Simulation summary

orthorhombic Sn2SeS in #26, temperature: 300; r²SCAN+rVV10; lattice thermal conductivity along the most conductive direction at 300 K (BTE, r2SCAN): 2.95 W/(m K); isotopically pure average lattice thermal conductivity at 300 K (r2SCAN, BTE): 1.81 W/(m K); Γ_4ph/Γ_total of heat-carrying phonons at 300 K (r2SCAN, BTE): 13.1 %; Λ_50 at 300 K (phonon BTE, r2SCAN): 13.2 nm; lattice thermal conductivity κ_a at 300 K from r2SCAN BTE calculations: 2.95 W/(m K); r2SCAN lattice thermal conductivity κ_L in the b direction at 300 K from the phonon Boltzmann equation: 1.29 W/(m K)
AlWO4 in C2/m, temperature: 300; r2SCAN meta-GGA; lattice thermal conductivity along the most conductive direction at 300 K (BTE, r2SCAN): 44.93 W/(m K); isotopically pure average lattice thermal conductivity at 300 K (r2SCAN, BTE): 33.05 W/(m K); Γ_4ph/Γ_total of heat-carrying phonons at 300 K (r2SCAN, BTE): 2.6 %; Λ_50 at 300 K (phonon BTE, r2SCAN): 72.2 nm; lattice thermal conductivity κ_a at 300 K from r2SCAN BTE calculations: 25.44 W/(m K); r2SCAN lattice thermal conductivity κ_L in the b direction at 300 K from the phonon Boltzmann equation: 44.93 W/(m K)
orthorhombic RuBeSi in #43, temperature: 300; r2SCAN meta-GGA; lattice thermal conductivity along the most conductive direction at 300 K (BTE, r2SCAN): 27.63 W/(m K); isotopically pure average lattice thermal conductivity at 300 K (r2SCAN, BTE): 25.85 W/(m K); Γ_4ph/Γ_total of heat-carrying phonons at 300 K (r2SCAN, BTE): 2.2 %; Λ_50 at 300 K (phonon BTE, r2SCAN): 67.5 nm; lattice thermal conductivity κ_a at 300 K from r2SCAN BTE calculations: 24.39 W/(m K); r2SCAN lattice thermal conductivity κ_L in the b direction at 300 K from the phonon Boltzmann equation: 27.63 W/(m K)
tetragonal Ag2InAlTe4 in #82, temperature: 300; r2SCAN meta-GGA; lattice thermal conductivity along the most conductive direction at 300 K (BTE, r2SCAN): 1.60 W/(m K); isotopically pure average lattice thermal conductivity at 300 K (r2SCAN, BTE): 1.59 W/(m K); Γ_4ph/Γ_total of heat-carrying phonons at 300 K (r2SCAN, BTE): 26.1 %; Λ_50 at 300 K (phonon BTE, r2SCAN): 100.2 nm; lattice thermal conductivity κ_a at 300 K from r2SCAN BTE calculations: 1.60 W/(m K); r2SCAN lattice thermal conductivity κ_L in the b direction at 300 K from the phonon Boltzmann equation: 1.60 W/(m K)
monoclinic Tl2Ag2HgZn3As4Se12 in #5, temperature: 300; r2SCAN meta-GGA; lattice thermal conductivity along the most conductive direction at 300 K (BTE, r2SCAN): 0.29 W/(m K); isotopically pure average lattice thermal conductivity at 300 K (r2SCAN, BTE): 0.29 W/(m K); Γ_4ph/Γ_total of heat-carrying phonons at 300 K (r2SCAN, BTE): 21.7 %; Λ_50 at 300 K (phonon BTE, r2SCAN): 2.3 nm; lattice thermal conductivity κ_a at 300 K from r2SCAN BTE calculations: 0.29 W/(m K); r2SCAN lattice thermal conductivity κ_L in the b direction at 300 K from the phonon Boltzmann equation: 0.29 W/(m K)
trigonal InSiAsO6 in #149, temperature: 300; r2SCAN meta-GGA; lattice thermal conductivity along the most conductive direction at 300 K (BTE, r2SCAN): 22.84 W/(m K); isotopically pure average lattice thermal conductivity at 300 K (r2SCAN, BTE): 21.19 W/(m K); Γ_4ph/Γ_total of heat-carrying phonons at 300 K (r2SCAN, BTE): 2.9 %; Λ_50 at 300 K (phonon BTE, r2SCAN): 72.1 nm; lattice thermal conductivity κ_a at 300 K from r2SCAN BTE calculations: 22.84 W/(m K); r2SCAN lattice thermal conductivity κ_L in the b direction at 300 K from the phonon Boltzmann equation: 22.84 W/(m K)
orthorhombic palladium dibromide in #62; r²SCAN+rVV10; lattice thermal conductivity along the most conductive direction at 300 K (BTE, r2SCAN): 4.12 W/(m K)
Cd3Se2S in Cc; r²SCAN+rVV10; lattice thermal conductivity along the most conductive direction at 300 K (BTE, r2SCAN): 5.30 W/(m K)